Q: What does r²SCANh give for half-Heusler TiPtGe (F-43m) (+2.4% uniaxial strain along [001])?
A: The calculated band gap is 1.55 eV.